At the r²SCAN level, Y2Fe8Co9 (R-3m) shows a mean atomic volume of 13.2 Å^3/atom.
According to r²SCAN, Cs2GeSb4Zn3 (C222) has a ρ of 5.36 g cm⁻³, an energy relative to competing phases of 39 meV/atom, a cohesive energy (E_coh) of 2.28 eV/atom and a DOS at the Fermi level of 0.31 per eV per atom.
According to r²SCAN+rVV10, RbOH·H2O (Cmc2_1) has a ρ of 3.01 g cm⁻³, an energy relative to competing phases of -22 meV/atom and a cohesive energy (E_coh) of 3.59 eV/atom.
According to HSE06, CsCu3S2 (P-3m1) has a calculated VBM–CBM gap of 2.60 eV.
At the PBE level, F3Na (R-3m) shows a compression modulus of 25 GPa.
According to r²SCAN, Mn4NaO8 (C2/m) has a formation energy per atom of -1.99 eV/atom.
At the r²SCAN+U level, Cu2F6KMo (P312) shows a highest magnetic moment on any atom of 1.74 μB, a saturation magnetic polarisation Js of 0.00 T and an energetic preference for ferromagnetism over the lowest-lying alternative ordering of -6 meV per magnetic atom.
According to r²SCAN, EuHO4Ti (C2/m) has a ρ of 5.18 g cm⁻³, an energy relative to competing phases of 36 meV/atom and a cohesive energy (E_coh) of 5.75 eV/atom.
According to r²SCAN+D4, AuClTe2 (Cmcm) has a formation energy per atom of -0.34 eV/atom.
According to r²SCAN, Sr4Ni3O9 (C2) has a formation energy per atom of -2.09 eV/atom.
According to r²SCAN, CrSnF6 (P-1) has a calculated VBM–CBM gap of 0.41 eV.
At the HSE06 level, Br6Na2Te (P-31m) shows a calculated VBM–CBM gap of 2.98 eV.
At the r²SCAN level, BaSi2O5 (Pnma) shows a r2SCAN high-frequency relative permittivity of 2.61.
At the derived from G0W0 from HSE06 level, wurtzite MgTe shows a G₀W₀ quasiparticle gap opening relative to HSE06 of 0.83 eV.
According to r²SCAN, KLi2NbO4 (P2_1/m) has a formation energy per atom of -2.50 eV/atom.
At the r²SCAN level, K3La2O12Ta3 (P1) shows a formation energy per atom of -3.08 eV/atom.